DFT results

Within r2SCAN+rVV10, ordered In₀.₇₅Ga₀.₂₅Te₀.₅Se₀.₅ (No. 160) (sheared by +0.75% between the [1-100] and [11-20] axes) is found to have a computed VBM–CBM gap of 0.27 eV.
AlSr₂BaO (No. 123) (keeping the BaSr₂InO lattice) was studied in HSE, where its computed VBM–CBM gap equals 0.00 eV.